First-principles data

We ran GGA-PBE on Cd2SSe [Cm] and found that its volume is 28 Å³/atom.